Calculated properties

Within r2SCAN, TlCaBiO4 [Imma, #74] is found to have a mean Bader basin volume V_Bader of Tl of 16.2 Å³, a mean Bader basin volume V_Bader of Ca of 14.7 Å³, a mean Bader basin volume V_Bader of Bi of 17.9 Å³ and a mean Bader basin volume V_Bader of O of 16.8 Å³.

La2Ru12P7 [P-6, #174] was studied in r2SCAN, where its mean Bader basin volume V_Bader of La equals 18.5 Å³, its mean Bader basin volume V_Bader of Ru equals 14.8 Å³ and its mean Bader basin volume V_Bader of P equals 13.2 Å³.

Within r²SCAN+U, SmCo(SeO3)2Cl [P-1] is found to have a mean Bader basin volume V_Bader of Sm of 15.2 Å³, a mean Bader basin volume V_Bader of Co of 10.0 Å³, a mean Bader basin volume V_Bader of Se of 16.5 Å³, a mean Bader basin volume V_Bader of Cl of 27.1 Å³ and a mean Bader basin volume V_Bader of O of 14.1 Å³.

ZrTi2Rh2In3 [Amm2, #38] was studied in r2SCAN, where its mean Bader basin volume V_Bader of Zr equals 14.2 Å³, its mean Bader basin volume V_Bader of Ti equals 11.2 Å³, its mean Bader basin volume V_Bader of Rh equals 21.8 Å³ and its mean Bader basin volume V_Bader of In equals 22.5 Å³.

Ca5MoN5 [Pbcm, #57] was studied in r2SCAN, where its mean Bader basin volume V_Bader of Ca equals 13.5 Å³, its mean Bader basin volume V_Bader of Mo equals 12.4 Å³ and its mean Bader basin volume V_Bader of N equals 18.1 Å³.

Ba6Sr3Mg [P21/m, #11] was studied in r2SCAN, where its mean Bader basin volume V_Bader of Ba equals 53.3 Å³, its mean Bader basin volume V_Bader of Sr equals 60.5 Å³ and its mean Bader basin volume V_Bader of Mg equals 72.9 Å³.

Rb2Mg(SeO4)2·6H2O [P21/c, #14] was studied in r2SCAN, where its mean Bader basin volume V_Bader of Rb equals 27.6 Å³, its mean Bader basin volume V_Bader of Mg equals 4.6 Å³, its mean Bader basin volume V_Bader of H equals 1.7 Å³, its mean Bader basin volume V_Bader of Se equals 8.7 Å³ and its mean Bader basin volume V_Bader of O equals 18.4 Å³.

Na5Al(PO4)2F2 [P-3, #147] was studied in r2SCAN, where its mean Bader basin volume V_Bader of Na equals 8.3 Å³, its mean Bader basin volume V_Bader of Al equals 3.1 Å³, its mean Bader basin volume V_Bader of P equals 2.8 Å³, its mean Bader basin volume V_Bader of O equals 16.1 Å³ and its mean Bader basin volume V_Bader of F equals 13.8 Å³.

HfW2O8 [P-3m1] was studied in r²SCAN+rVV10, where its mean Bader basin volume V_Bader of Hf equals 10.0 Å³, its mean Bader basin volume V_Bader of W equals 11.4 Å³ and its mean Bader basin volume V_Bader of O equals 17.0 Å³.

Within r2SCAN, Y3In3Al [C2/m, #12] is found to have a mean Bader basin volume V_Bader of Y of 18.8 Å³, a mean Bader basin volume V_Bader of In of 35.0 Å³ and a mean Bader basin volume V_Bader of Al of 21.4 Å³.

Within r2SCAN, RuP3O9 [P-1] is found to have a mean Bader basin volume V_Bader of Ru of 12.0 Å³, a mean Bader basin volume V_Bader of P of 2.9 Å³ and a mean Bader basin volume V_Bader of O of 15.8 Å³.

Within r2SCAN, BaBiNbO6 [P-31c] is found to have a mean Bader basin volume V_Bader of Ba of 26.4 Å³, a mean Bader basin volume V_Bader of Bi of 12.9 Å³, a mean Bader basin volume V_Bader of Nb of 9.1 Å³ and a mean Bader basin volume V_Bader of O of 16.8 Å³.